Simulation summary

| crystal | space group | system | functional | remark | result | experimental value |
|---|---|---|---|---|---|---|
| HoTiGe | P4/nmm, #129 | - | DFT (r2SCAN) | - | bulk modulus 95 GPa | - |
| KTi2As2O | P4/mmm, #123 | (001) slab, another cut | DFT (r2SCAN) | - | surface energy 0.6 J/m² | - |
| α-sodium molybdate | - | - | DFT (r2SCAN) | - | density 3.69 g/cm³; energy above competing phases -101 meV/atom; cohesive energy 4.97 eV/atom | density 3.6 g/cm³ (cubic, H1_1 type) |
| CsBiSiS4 | P21/c | (10-2) surface | r2SCAN+rVV10 | - | surface energy 0.3 J/m² | - |
| nickel(II) tungstate (NiWO4) | P2/c, #13 | transition: Néel | HSE06 fit to orders, Monte Carlo | - | Néel temperature by the fit to orders in HSE06 32 K | Néel temperature 67 K (wolframite) |
| BaCa2In6O12 | P-6, #174 | - | DFT (r2SCAN) | - | bulk modulus 150 GPa | - |
| Ge2Cl3F | P-1 | (001) surface | r2SCAN+rVV10 | edges about 0.4 eV deeper on a face of like energy | semilocal electron affinity 3.21 eV; semilocal ionisation energy 6.91 eV | - |
| cubic tin(II) telluride | - | - | r2SCAN+rVV10 | - | formation energy -0.3 eV per atom | formation enthalpy -61.9 kJ/mol (298.15 K) |